Simulation summary

amorphous InZnO_x (In/Zn = 5/1), In atom (bonded to 5 O; to 6 O without the defect; 2.26 Å from the defect) at an O vacancy with one H 2.8 Å away (charge -1; as H on metal; the missing O was bonded to 3 In; the metals nearest to the vacant site are In at 1.5 Å, In at 1.9 Å, In at 2.3 Å, In at 2.8 Å and In at 3.4 Å)
functional: r²SCAN
remark: not checked against measurements; a learned potential made the glass; metals trap two of the electrons, and in HSE06 such forms are almost never as stable as charge +1; without the cell's charged background, about 0.2 eV higher per unit of positive charge; with the core hole its sign may differ
initial-state In 1s core-level shift (CLS) from the mean In binding energy in the defect-free film: 0.17 eV
initial-state In 1s core-level shift (CLS) from the same atom's binding energy in the pristine structure: 0.29 eV

EtOH adsorbed on TiN(111), with a full layer of F in the places of the next N, molecular adsorption, coverage 1.08 nm⁻²
functional: r2SCAN+rVV10
remark: an idealized termination
min. nonbonded d(O···Ti), O in adsorbate, Ti in surface: 3.57 Å

amorphous GaZnO_x (Ga/Zn = 1/1), O atom (bonded to 1 Ga and 2 Zn; 3.17 Å from the defect) at an O vacancy (charge +2; the missing O was bonded to 4 Zn; nearest metals Zn at 1.8 Å, Zn at 2.1 Å, Zn at 2.4 Å, Zn at 2.5 Å and Ga at 3.0 Å)
functional: r²SCAN
remark: not checked against measurements; a learned potential made the glass; without the cell's charged background, about 0.2 eV higher per unit of positive charge; with the core hole its sign may differ
initial-state O 1s core-level shift (CLS) from the mean O binding energy in the defect-free film: -0.41 eV
initial-state O 1s core-level shift (CLS) from the same atom's binding energy in the pristine structure: 0.00 eV

wurtzite ZnO with 16.7% Na and 16.7% B on the cation sublattice, zero pressure, single Zn$_{32}$Na$_{8}$B$_{8}$O$_{48}$ SQS realization, uniform (no nucleation or domain walls) switching through the layered hexagonal structure
functional: r2SCAN+rVV10
anion switching displacement relative to the cations (mean): 1.211 Å
effective charge of an anion over its travel: -2.05 e

HfN (Fm-3m), free-standing 1.35 nm thick (100) film, 6 atomic layers, 300 K, current along [011]
functional: PBEsol on rescaled r2SCAN geometries
remark: not checked against measurements
Sharvin conductance per unit width with E$_{F}$ shifted by -0.2 eV: 16.5 G₀/nm
Sharvin conductance per unit width with E$_{F}$ shifted by -0.1 eV: 16.2 G₀/nm
Sharvin conductance per unit width with E$_{F}$ shifted by +0.1 eV: 16.4 G₀/nm
Sharvin conductance per unit width with E$_{F}$ shifted by +0.2 eV: 16.6 G₀/nm

N-vacancy–2H complex near the interface of an Al$_{2}$SiO$_{5}$ overlayer on GaN(0001), 1.5 Å from the Al$_{2}$SiO$_{5}$/Ga-face GaN(0001) interface (interface 1), on the GaN side
functional: TASK
remark: one site in one model; its depth differs with its charge; the same calculation in HSE06 missed its lab check
trap energy E$_{T}$ − E$_{V}$ for the +1/-1 transition, with respect to the GaN valence band: 2.72 eV

cubic Y$_{2}$O$_{3}$ (Ia$\bar{3}$, no. 206), Ca-on-Y substitution next to a N-on-O substitution, charge -1, spin 1/2, on the Y site with 6 O at a mean 2.28 Å, about C1 symmetry, nucleus: Y with 5 O at 2.25 to 2.37 Å and 1 N at 2.30 Å, 2.3 Å from the atom with the most spin
functional: HSE06
net unpaired spin inside the atomic Voronoi polyhedron: -0.002 electrons
s-projected spin magnetization within the atom's PAW sphere: -0.002 electrons
integrated p spin density inside the atomic PAW sphere: -0.002 electrons
N$_{d}$↑ − N$_{d}$↓ in the atom's PAW sphere: -0.004 electrons
f-orbital spin population in the atom's PAW sphere: 0.003 electrons

gaseous LaF2, name: lanthanum difluoride
functional: binary-encounter-Bethe (BEB) theory on G0W0 levels//ωB97X-D3(BJ)
remark: not checked against measurements
total ionisation cross section σ$_{ion}$ for 8 eV electrons: 0.968 Å²
total ionisation cross section σ$_{ion}$ for 10 eV electrons: 1.69 Å²
total ionisation cross section σ$_{ion}$ for 12 eV electrons: 2.21 Å²
total ionisation cross section σ$_{ion}$ for 15 eV electrons: 2.99 Å²
total ionisation cross section σ$_{ion}$ for 20 eV electrons: 4.43 Å²
total ionisation cross section σ$_{ion}$ for 30 eV electrons: 6.20 Å²

hydrogen interstitial (H_i) in the vicinity of the monolayer WSe$_{2}$/a-HfO$_{2}$ interface, ML WSe$_{2}$, d = 0.3 Å from interface 1, coordinated by 1 O for q = +1 and by 1 Hf for q = -1
functional: HISS
remark: one site in one model; the same calculation in HSE06 missed its lab check
E(+1/-1) − E$_{v}$, 1L-WSe$_{2}$: 1.71 eV

AlN, Ti-on-Al substitution next to a H interstitial, charge -2, spin 1, about Cs symmetry, nucleus: Al with 4 N at 1.85 to 1.90 Å, 3.13 Å from the atom with the most spin
functional: PBEsol on HSE06 geometries
remark: the isotropic part lacks core polarization
²⁷Al Fermi contact coupling A$_{iso}$: 12.1 MHz
²⁷Al anisotropic hyperfine constant b (A∥ = a + 2b): 0.30 MHz

reaction TiCp2* → Ti(cyclo[CCHCHCHCH])(Cp)* + H* on Si/Ti-terminated C54-TiSi2(131) (axes a < b < c)
functional: optB88-vdW//rev-vdW-DF2
remark: the same calculation in rev-vdW-DF2 missed its lab check; an adsorbate's ring lies on the surface, and has nearly left its metal
energy barrier for the surface reaction from the adsorbed initial state: 0.93 eV

reaction Ir(acac)(CO)2* + O* → Ir(CH3C(O)CHC(CH2)O)(CO)2* + OH* on Ir(100), acac: acetylacetonate
functional: r2SCAN+rVV10//rev-vdW-DF2
remark: this method puts whole depositions too far uphill
surface reaction energy ΔE, each adsorbate in its own cell: -1.08 eV

gaseous methylamine (MeNH2), N atom (bonded to 2 H and C), molecule in isolation
functional: CCSD(T) with a fixed core hole on r2SCAN+rVV10 geometries
shift in N 1s core ionisation energy relative to nitrogen attached to 3 H in NH$_{3}$ gas: -0.42 eV

reaction RhCl(CO)2* → RhCl(CO)* + CO* on Si-terminated MnP-type RhSi(011) (axes b < a < c) precovered with 7.6 Cl per nm², surface cell area 1.58 nm²
functional: harmonic transition-state theory on optB88-vdW//rev-vdW-DF2
remark: the same calculation in rev-vdW-DF2 missed its lab check on clean surfaces' barriers; the layer rearranges into a higher form than its reference, and a lower one may exist; any barrier to entering the layer is left out; may be too fast, as any rise to the separated fragments isn't counted
log10(s$_{r}$) at 300 °C, with s$_{r}$ the reactive sticking coefficient without blocking by the layer: 0.0

zircon-type HfSiO$_{4}$, F-on-O substitution next to a Ti-on-Hf substitution, charge 0, spin 1/2, about Cs symmetry, nucleus: Hf with 8 O at 2.11 to 2.27 Å, 3.57 Å from the atom with the most spin
functional: r2SCAN on HSE06 geometries
remark: hardly checked against measurements for such a metal; the isotropic part lacks core polarization
isotropic component of the ¹⁷⁷Hf hyperfine tensor: 9.92 MHz
¹⁷⁷Hf anisotropic hyperfine parameter b (A∥ = a + 2b): 0.42 MHz

bond scission of adsorbed AlH$_{3}$Cl that gives AlH$_{2}$Cl* and H* on molybdenum (110)
functional: harmonic transition-state theory on optB88-vdW//rev-vdW-DF2
remark: the same calculation in rev-vdW-DF2 missed its lab check on barriers; a bond is so stretched that an adsorbate may be little more than its pieces; the path may not begin at the reactant's pose; no saddle was found on the path
lg(k$_{fwd}$/s⁻¹) at 200 °C: 12.0
lg(k$_{fwd}$/s⁻¹) at 300 °C: 12.1
lg(k$_{fwd}$/s⁻¹) at 400 °C: 12.2